## GaSiO3 [P-31m], (11-20) surface, 9.4 Å film
HSEsol results
calculated minimum direct band gap: 4.698 eV

## InAl2As3 [Pmn21], (100) surface, 4.1 Å film
HSE06 hybrid DFT results
calculated minimum direct band gap: 2.575 eV

## In2GaAsSb2(100) surface [I-4m2], d_slab = 6.6 Å
HISS+SOC results
calculated minimum direct band gap: 1.140 eV

## H2Cd2O3 [P-3m1], ultrathin sheet, 1-layer
GW (G₀W₀@PBE) results
calculated minimum direct band gap: 2.597 eV

## distrontium cerate(010) surface [Pbam], d_slab = 10.3 Å
HISS+SOC results
calculated minimum direct band gap: 4.765 eV

## silicon
GW (G₀W₀@r2SCAN) results
calculated minimum direct band gap: 3.288 eV
lab value: smallest direct gap 3.5 eV (298 K, at zone centre)

## ThPo2Br2(001) surface [C2/m], d_slab = 6.7 Å
BEEF-vdW results
calculated minimum direct band gap: 1.089 eV

## indium(III) telluride [C2/m], ultrathin sheet, 1-layer
HISS results
calculated minimum direct band gap: 1.708 eV
lab value: bulk In2Te3 (F-43m): smallest direct gap 1.14 eV (298 K)

## perovskite strontium hafnium sulfide(100) surface [Pnma], d_slab = 14.1 Å
HISS+SOC results
calculated minimum direct band gap: 3.013 eV

## ZrSn2Se6 [P-31m]
HSE06+D3 results
calculated minimum direct band gap: 1.089 eV

## GaB2P2Sb(11-20) surface [P3m1], d_slab = 9.0 Å
r2SCAN meta-GGA results
calculated minimum direct band gap: 0.686 eV

## InBiTe2(11-20) surface [R3m], d_slab = 8.8 Å
HSE06 hybrid DFT results
calculated minimum direct band gap: 1.312 eV

## CsCdInP2(100) surface [C2/m], d_slab = 20.5 Å
rev-vdW-DF2 results
calculated minimum direct band gap: 0.583 eV

## K2PbSnAs2(11-20) surface [P3m1], d_slab = 8.4 Å
HSE06 hybrid DFT results
calculated minimum direct band gap: 1.186 eV

## Pb2Cd2S3Te(010) surface [Cm], d_slab = 6.1 Å
HSEsol+SOC results
remark: doubtful: the cells may differ in a second way, such as a distortion that only some of them made, so their differences needn't come from the stated change
calculated minimum direct band gap: 2.283 eV

## ZrS2 [P21/m]
HSE06 hybrid DFT results
calculated minimum direct band gap: 2.104 eV

## HfSSe [C2/m], ultrathin sheet, 5-layer-thick film
DFT-LDA results
calculated minimum direct band gap: 0.653 eV

## CdPSe2S [C2/m], sheet, 1 layer
rVV10 results
calculated minimum direct band gap: 1.677 eV

## RaSnF6(11-20) surface [R-3], d_slab = 11.3 Å
TASK results
calculated minimum direct band gap: 7.565 eV

## Rb2SnZn2Te4(010) surface [C2/m], d_slab = 6.7 Å
HISS+SOC results
calculated minimum direct band gap: 1.769 eV

## cesium hexafluoroiodate(V) [R-3], (11-20) slab, d_slab = 12.2 Å
DFT (PBEsol) results
calculated minimum direct band gap: 4.062 eV

## SnHg3Se4 [I-42m], (100) surface, 12.5 Å film
WC results
calculated minimum direct band gap: 0.496 eV

## Si2Se [Cmcm], ultrathin sheet, 2-layer-thick film
HSE06 hybrid DFT results
calculated minimum direct band gap: 0.651 eV

## CdSnSb2, (110) film, about 14 Å thick, with As for the outermost Sb
DFT (PBEsol) results
calculated minimum direct band gap: 0.444 eV